Computed values

GGA-PBEsol predicts that a (11-20)-oriented film of LiCeCu2P2 (approximately 8 Å thick, with La on the outermost Ce sites) has a magnetization M of 0.1 Bohr magnetons per atom.
vdW-DF2 predicts that a (110)-oriented film of VFeGa (approximately 10 Å thick, with In on the outermost Ga sites) has a magnetization M of 0.0 Bohr magnetons per atom.